According to r2SCAN with spin–orbit coupling, TlAlO$_{2}$ [#227] has a spin splitting ΔE$_{VB}$ of 0.00 meV, a valence-band linear Rashba/Dresselhaus spin-splitting coefficient of 0.00 eV Å, a spin splitting of the conduction band of 0.00 meV and a spin-splitting coefficient α for conduction electrons of 0.00 eV Å. According to DFT (r2SCAN), Ca$_{12}$Ag$_{6}$Al [#204] has a NN Ag–Ag separation of 2.73 angstrom, a distance between the nearest calcium and silver atoms of 2.96 angstrom and a distance between the nearest calcium and aluminum atoms of 3.59 angstrom. At the DFT (r2SCAN) level, cubic Mg3AuN [Pm-3m] shows a ΔH$_{f}$ of -0.66 eV per atom. At the r2SCAN+rVV10 level, C12H16F6N2O4V2 [P-1] shows a ratio of bulk modulus to shear modulus of 2.95, a longitudinal sound velocity of 4.82 km s⁻¹, a v$_{t}$ of 2.33 km s⁻¹, an average sound velocity of 2.62 km s⁻¹, a Debye temperature θ$_{D}$ of 372 K and a minimum lattice thermal conductivity of 1.2 W/m-K. According to r2SCAN+U, RbFe$_{3}$P$_{3}$O$_{8}$F$_{6}$ [#15] has a net magnetization of 0.00 Bohr magnetons per atom. According to DFT (r2SCAN), Nb$_{2}$V$_{3}$Cr [#166] has an average QTAIM atomic volume of Nb of 16.6 Å³, an average QTAIM atomic volume of V of 13.3 Å³ and an average QTAIM atomic volume of Cr of 15.7 Å³. According to DFT (r2SCAN), Hf$_{2}$V$_{3}$Ru [#194] has an unscreened intraband plasma energy of 2.73 eV, a lowest principal unscreened plasma frequency of 2.15 eV, a first (lowest) plasmon energy of 9.64 eV, a plasmonic quality factor −ε$_{1}$/ε$_{2}$ at 633 nm of 0.22, a percentage of solar radiation absorbed by an opaque slab of 37 % and a visible light transmittance of a 10 nm film of 17 %. At the r2SCAN+U level, Mn2Pt2O7 [Fd-3m] (remark: metallic, and in good metals electrons carry most of the heat) shows a ratio of bulk modulus to shear modulus of 2.02, a longitudinal sound velocity of 5.95 km s⁻¹, a v$_{t}$ of 3.25 km s⁻¹, an average sound velocity of 3.63 km s⁻¹, a Debye temperature θ$_{D}$ of 490 K and a minimum lattice thermal conductivity of 1.4 W/m-K. According to r2SCAN+rVV10, Hf$_{3}$ZrSe$_{8}$ [#166] has a G of 18.0 GPa, a Young's modulus of 45.8 GPa, a ν of 0.27, a density of 6.70 g/cm^3, a bulk modulus (K) of 26.8 GPa and an A^U of 10. According to DFT (r2SCAN), LaCoZn$_{2}$Ga [#123] has a L* of 76, a CIE a* of 0.00, a b* coordinate in CIELAB colour space of 5 and a chroma (C*$_{ab}$) of 5. According to DFT (r2SCAN), Pd$_{3}$Cu$_{2}$Zn [#164] has a small-sphere absorption in water over the 400–700 nm range of 20 μm²/μm³ and a small-sphere absorption in water over the 700–1350 nm range of 4.8 μm²/μm³. According to DFT (r2SCAN), Sr$_{2}$PtAg [#11] has a real permittivity ε′ at 633 nm of -1.8 and an imaginary relative permittivity (2nk) at 633 nm of 15.